{"formula": "monoclinic zinc iron scandium oxide Zn₂FeScO₅", "sg": "#7", "xc": "r2SCAN+U", "density ρ [g/cm³]": 4.97, "energy relative to competing phases [meV per atom]": 16}
{"formula": "rhombohedral zinc scandium oxide ZnScO", "sg": "#148", "xc": "DFT (r2SCAN)", "density ρ [g/cm³]": 4.99, "energy relative to competing phases [meV per atom]": 88, "cohesive energy (E_coh) [eV per atom]": 4.99, "electronic DOS g(EF) [per eV per atom]": 0.30}
{"formula": "triclinic nickel molybdenum oxide NiMoO₃", "sg": "#1", "xc": "r2SCAN+U", "density ρ [g/cm³]": 6.00, "energy relative to competing phases [meV per atom]": 139}
{"formula": "ZrTiGe2N5", "sg": "P21/m", "xc": "DFT (r2SCAN)", "density ρ [g/cm³]": 5.63, "energy relative to competing phases [meV per atom]": 81, "cohesive energy (E_coh) [eV per atom]": 5.58, "electronic DOS g(EF) [per eV per atom]": 0.14}
{"formula": "orthorhombic zirconium titanium oxide ZrTiO₃", "sg": "#61", "xc": "r2SCAN+U", "density ρ [g/cm³]": 5.18, "energy relative to competing phases [meV per atom]": 69}
{"formula": "orthorhombic Ta-Bi compound Ta₃Bi₅", "sg": "#51", "xc": "r2SCAN+rVV10", "density ρ [g/cm³]": 11.53, "energy relative to competing phases [meV per atom]": 20, "cohesive energy (E_coh) [eV per atom]": 4.70, "electronic DOS g(EF) [per eV per atom]": 0.50}
{"formula": "cubic Ti-Cu-Zn compound Ti₄Cu₁₁Zn", "sg": "#221", "xc": "DFT (r2SCAN)", "density ρ [g/cm³]": 7.80, "cohesive energy (E_coh) [eV per atom]": 4.04, "electronic DOS g(EF) [per eV per atom]": 0.629}
{"formula": "monoclinic lutetium zinc oxide Lu₂Zn₂O₅", "sg": "#15", "xc": "DFT (r2SCAN)", "density ρ [g/cm³]": 7.89, "cohesive energy (E_coh) [eV per atom]": 5.63}